Calculated properties

intermetallic ScIrGa$_2$ (Cmcm, no. 63), at 1.5 GPa; r2SCAN+SOC; volume 16.5 Å³/atom
MgBeZn$_2$Te$_4$ (magnesium beryllium zinc telluride) (R3m, no. 160), -1.6% equibiaxial strain in (10$\bar{1}$0); MACE-MPA-0 (machine-learned potential); volume 28.7 Å³/atom
Zn$_3$Si (zinc silicide) (Pmmm, no. 47), at the lattice parameters of Cu$_3$Si; DFT (LDA); density of states within about 0.2 eV of the Fermi level 0.264 states/eV per atom; mean Fermi velocity 13.69 10⁵ m/s; Drude plasma energy (mean over directions) 12.09 eV; resistivity times mean free path, ρλ (mean over directions) 5.564 10⁻¹⁶ Ω m²
CrTiSiC3 (P3m1); MACE-MPA-0 (machine-learned potential); formation energy 0.06 eV/atom
HfWTi2C4 (R3m); DFT-PBEsol; density of states within about 0.2 eV of the Fermi level 0.259 states/eV per atom; shear modulus (Hill average) 209.1 GPa; Young's modulus (Hill average) 505.9 GPa; elastic constant C11 566.6 GPa; elastic constant C12 135.4 GPa; elastic constant C13 169.6 GPa
Zn₄SSeTe₂ (Cm), +3% [010] uniaxial strain, lateral dimensions fixed; Stillinger-Weber (force field) (remark: without LO-TO splitting); highest zone-center phonon 397 cm-1
intermetallic WAl (P$\bar{6}$m2, no. 187), at the lattice parameters of TiAl; DFT-PBEsol; density of states within about 0.2 eV of the Fermi level 0.633 states/eV per atom; mean Fermi velocity 6.162 10⁵ m/s
Pb$_2$STe (R$\bar{3}$m, no. 166); DFT-HSE06; calculated smallest direct gap 0.912 eV
MgZnCdSSe$_2$ (Cc, no. 9); SOGGA11; volume 26.1 Å³/atom
AcHgO6I (P312), +3% biaxial strain in the (10-10) plane; DFT-r2SCAN; energy relative to the unstrained cell 9.844 meV/atom; mean in-plane stress, positive in tension 3.296 GPa
MnPt5 (Cmmm); DFT-r2SCAN; lattice constant a 3.904 Å; lattice constant b 11.84 Å; lattice constant c 3.918 Å; density 18.89 g/cm³; mean distance to the nearest neighbour 2.740 Å
IrPd$_5$As (iridium palladium arsenide) (P4/mmm, no. 123); DFT-PBEsol; bulk modulus 199 GPa